First-principles data

C₇Si₄Sn₅ (P3m1, no. 156) / DFT-PBEsol / mass density 5.598 g/cm^3 / average nearest-neighbor distance ⟨d_NN⟩ 2.029 Å / unit-cell parameter a 2.982 Å / c lattice constant 30.44 Å / avg. NN distance at the C site (4 neighbors) 1.918 Å
C₄Ga₃Ru (Immm, no. 71) / DFT-PBEsol / mass density 6.564 g/cm^3 / average nearest-neighbor distance ⟨d_NN⟩ 1.810 Å / unit-cell parameter a 3.064 Å / unit-cell edge length b 4.103 Å / c lattice constant 14.42 Å / first-shell ⟨d⟩ at the Ga site 2.400 Å
CeCuO₄Sr (I4mm, no. 107) / DFT-PBE / mass density 6.293 g/cm^3 / average nearest-neighbor distance ⟨d_NN⟩ 2.077 Å / unit-cell parameter a 3.787 Å / c lattice constant 13.07 Å / avg. NN distance at the Cu site (5 neighbors) 1.969 Å
BaTe₃Ti (Pm, no. 6) / DFT-PBE / mass density 5.658 g/cm^3 / average nearest-neighbor distance ⟨d_NN⟩ 2.855 Å / unit-cell parameter a 5.552 Å / unit-cell edge length b 5.387 Å / c lattice constant 5.575 Å / interaxial angle β in the conventional cell 91.09 degrees
elpasolite Cl₆Cs₂NaSc / DFT-PBEsol / mass density 3.220 g/cm^3 / average nearest-neighbor distance ⟨d_NN⟩ 2.739 Å / unit-cell parameter a 10.41 Å / avg. NN distance at the Sc site (6 neighbors) 2.470 Å; vs expt.: a = 10.488 Å (elpasolite (cubic K2NaAlF6 type), powder X-ray diffraction)
ordered PtGe₀.₂₅Si₀.₇₅ (Pm, no. 6) / DFT (LDA) / mass density 12.99 g/cm^3 / average nearest-neighbor distance ⟨d_NN⟩ 2.414 Å / unit-cell parameter a 5.599 Å / unit-cell edge length b 3.610 Å / c lattice constant 5.925 Å / interaxial angle β in the conventional cell 90.18 degrees
ordered Zr₀.₅Ti₀.₅Se₂ (Cmmm, no. 65) / DFT-PBEsol / mass density 5.270 g/cm^3 / average nearest-neighbor distance ⟨d_NN⟩ 2.545 Å / unit-cell parameter a 8.871 Å / unit-cell edge length b 8.947 Å / c lattice constant 3.612 Å / avg. NN distance at the Se site (3 neighbors) 2.585 Å
Fe₄NbSc (F-43m, no. 216) / DFT-PBE / mass density 7.352 g/cm^3 / average nearest-neighbor distance ⟨d_NN⟩ 2.572 Å / unit-cell parameter a 6.885 Å / avg. NN distance at the Sc site (16 neighbors) 2.886 Å
In₂Pt₃Zn₃ (Pmm2, no. 25) / DFT-PBEsol / mass density 13.07 g/cm^3 / average nearest-neighbor distance ⟨d_NN⟩ 2.672 Å / unit-cell parameter a 4.242 Å / unit-cell edge length b 5.708 Å / first-shell ⟨d⟩ at the In site 2.864 Å
O₈Si₂Sr₂Zr (P4bm, no. 100) / DFT-PBE / mass density 3.856 g/cm^3 / average nearest-neighbor distance ⟨d_NN⟩ 1.825 Å / unit-cell parameter a 8.730 Å / c lattice constant 5.093 Å / first-shell ⟨d⟩ at the Zr site 1.851 Å
CGe₇ (P-43m, no. 215) / DFT-PBE / mass density 5.258 g/cm^3 / average nearest-neighbor distance ⟨d_NN⟩ 2.256 Å / unit-cell parameter a 5.478 Å / first-shell ⟨d⟩ at the Ge site 2.380 Å
ordered SnS₀.₂₅Se₀.₇₅ (Pmm2, no. 25) / rev-vdW-DF2 / mass density 5.907 g/cm^3 / average nearest-neighbor distance ⟨d_NN⟩ 2.705 Å / unit-cell parameter a 4.226 Å / unit-cell edge length b 4.235 Å / c lattice constant 11.69 Å / avg. NN distance at the Sn site (5 neighbors) 2.940 Å
SnCdSeTe (P4/mmm) / DFT (r2SCAN) / mass density 6.582 g/cm^3 / average nearest-neighbor distance ⟨d_NN⟩ 2.998 Å / unit-cell parameter a 4.240 Å / c lattice constant 6.142 Å / avg. NN distance at the Cd site (6 neighbors) 3.022 Å
Ag3In3AuSb (Pmm2) / DFT-PBEsol / mass density 9.726 g/cm^3 / average nearest-neighbor distance ⟨d_NN⟩ 2.868 Å / unit-cell parameter a 4.265 Å / unit-cell edge length b 8.886 Å / c lattice constant 4.446 Å / avg. NN distance at the Au site (6 neighbors) 2.865 Å
MoNi4 (I4/m) / DFT-PBEsol / mass density 9.786 g/cm^3 / average nearest-neighbor distance ⟨d_NN⟩ 2.501 Å / unit-cell parameter a 5.654 Å / c lattice constant 3.511 Å / avg. NN distance at the Mo site (12 neighbors) 2.516 Å; vs expt.: a = 5.724, c = 3.564 Å (tetragonal, X-ray diffraction)
CuO (Cmc21) / DFT-PBE / mass density 5.689 g/cm^3 / average nearest-neighbor distance ⟨d_NN⟩ 1.934 Å / unit-cell parameter a 3.152 Å / unit-cell edge length b 5.466 Å / c lattice constant 5.391 Å / avg. NN distance at the Cu site (4 neighbors) 1.964 Å; vs expt.: CuO (tenorite, C2/c): density = 6.5 g/cm³ (mineral specific gravity)
Zn2Al2S5 (P-3m1) / PBE+D3(BJ) / mass density 3.740 g/cm^3 / average nearest-neighbor distance ⟨d_NN⟩ 2.415 Å / unit-cell parameter a 3.500 Å / c lattice constant 14.44 Å / avg. NN distance at the Al site (3 neighbors) 2.307 Å
Li₂S₇SrTa₂ (I4/mmm, no. 139) / DFT-PBE / mass density 4.563 g/cm^3 / average nearest-neighbor distance ⟨d_NN⟩ 2.493 Å / unit-cell parameter a 4.880 Å / c lattice constant 21.02 Å / first-shell ⟨d⟩ at the S site 2.453 Å
Li₈O₆Ti (P6₃cm, no. 185) / DFT (LDA) / mass density 2.463 g/cm^3 / average nearest-neighbor distance ⟨d_NN⟩ 1.869 Å / unit-cell parameter a 5.427 Å / c lattice constant 10.54 Å / avg. NN distance at the Ti site (4 neighbors) 1.800 Å
Hg₄P₄PbSi (Amm2, no. 38), 4 GPa / DFT-PBEsol / mass density 9.971 g/cm^3 / average nearest-neighbor distance ⟨d_NN⟩ 2.496 Å / shortest bond length from P to its first coordination sphere 2.311 Å / largest P–ligand distance in the first coordination shell 2.311 Å / volume strain ε_V -16.55 %
IK (Fm-3m, no. 225) / DFT-PBEsol / mass density 3.197 g/cm^3 / average nearest-neighbor distance ⟨d_NN⟩ 3.506 Å / unit-cell parameter a 7.013 Å / avg. NN distance at the I site (6 neighbors) 3.506 Å; vs expt.: density = 3.13 g/cm³ (theoretical density), a = 7.05 Å (298 K)
AgO₆TiV₂ (Cm, no. 8) / DFT-PBEsol / mass density 4.385 g/cm^3 / average nearest-neighbor distance ⟨d_NN⟩ 1.933 Å / unit-cell parameter a 12.46 Å / unit-cell edge length b 2.946 Å / c lattice constant 8.582 Å / interaxial angle β in the conventional cell 121.7 degrees
Ni₄Pd₃ (R-3m, no. 166), ferromagnetic (11-20) sheets with alternating magnetization / DFT-PBEsol / mass density 10.63 g/cm^3 / average nearest-neighbor distance ⟨d_NN⟩ 2.482 Å
CoAl (R-3m) / DFT-PBEsol / mass density 5.971 g/cm^3 / average nearest-neighbor distance ⟨d_NN⟩ 2.466 Å / unit-cell parameter a 2.680 Å / c lattice constant 11.53 Å / minimum pair distance r_min around Co sites 2.466 Å; vs expt.: CoAl (Pm-3m): density = 6.1 g/cm³